Compound  Space group  Case  Functional  Electron affinity [eV]  expt.
monoclinic HfO2  P21/c  (010) surface, 5.2 Å film  PBE  1.99  HfO2 (phase not stated): electron affinity 2.5 eV